Calculated properties

* H-covered Si(001)-2×1, reaction SiCl4(g) + H* → SiCl3* + HCl(g) (exchange with a surface group; the two bonds swap partners) at a surface Si atom, 2.36 nm² cell: HSE06-D3(BJ)//r²SCAN+rVV10 (remark: not checked against measurements) adsorption energy before reaction (negative if bound) -0.45 eV, energy of the separated products relative to the separated reactants 0.18 eV, energy change from separated reactants to products still adsorbed on the surface -0.03 eV, energy cost of desorbing the gaseous product from the surface 0.21 eV
* α-cristobalite SiO2(101) with a single-silanol density of 4.9 nm⁻², reaction O-AlBr2* + H2O → O-AlBr(OH)* + HBr (co-reactant's ligand exchange; following O-H* + AlBr3 → O-AlBr2* + HBr; the grafted Al is bonded to one O and one OH of the surface), 1.63 nm² cell: r²SCAN+rVV10 (remark: not checked against measurements; includes a rearrangement of the surface) reactant adsorption energy (negative if bound) -1.10 eV